Compound, Symmetry, System, Method, Remark, Result
ZnPbTi4N2, "P-6m2, no. 187", -, optB88-vdW, -, density of states within about 0.4 eV of the Fermi level 0.598 states/eV per atom
RuPt5, "P4/mmm, no. 123", -, PBEsol+DMFT, -, largest lasting moment of a d shell in the paramagnet 0.276 μB; largest instantaneous moment of a d shell 1.614 μB; mass enhancement of the quasiparticles 1.070
MgTiIrRh, "F-43m, no. 216", -, TM, -, density of states within about 0.4 eV of the Fermi level 0.237 states/eV per atom
SrAl2TiO6, C2/c, -, PBEsol, -, static permittivity 11.3
V2AgO6(100) surface, "P-1, no. 2", 13.8 Å film, PBEsol+U, doubtful: it includes the strain energy of another functional's geometry, surface energy 0.49 J/m2
Sr3RhN3(0001) surface, "P6_3/m, no. 176", 13.1 Å film, HSE06, doubtful: it includes the strain energy of another functional's geometry, surface energy 0.77 J/m2
Y2Pt3CuGa4, "C222, no. 21", "Lu_Y center, 1 in 6", r²SCAN, -, density of states within about 0.4 eV of the Fermi level 0.486 states/eV per atom
MgY2Al, "P4/mmm, no. 123", "Sn_Al center, 1 in 8", PBEsol, -, substitution energy -0.91 eV
KNaRu2O6, "C2/c, no. 15", -, r²SCAN, not the ground state, bulk modulus 22 GPa
Al7PSb6, "I-4m2, no. 119", -, r²SCAN, -, calculated widest gap near the Fermi level 1.179 eV; calculated gap between filled and empty levels 1.179 eV
SrCa2Zn2, "P4/mbm, no. 127", "Cd_Ca center, 12.5% Cd", r²SCAN, -, lattice constant a 8.001 Å; lattice constant c 4.716 Å; mean distance from the doped site to its 11 nearest neighbours 3.359 Å; change in volume per atom -1.539 %
Au2Sn3(11-20) surface, "R-3c, no. 167", 10.9 Å film, AM05, doubtful: it includes the strain energy of another functional's geometry, surface energy 0.78 J/m2
Mo2STe3, Pmn21, "sheet, 2 layers", rev-vdW-DF2, doubtful, electron affinity 3.87 eV
A15 Ta3Pt, -, -, LDA, -, energy of formation -0.43 eV/atom
Ag9Zn2Al, "P4/mmm, no. 123", "neutral Va_Ag center (site 1 of 4), 24-atom cell, from the pure elements", vdW-DF3-opt2, doubtful: it includes the strain energy of another functional's geometry, defect formation energy 0.74 eV
Sr2CuF8, "C2/m, no. 12", -, AM05+U, -, net moment 0.09 μB/atom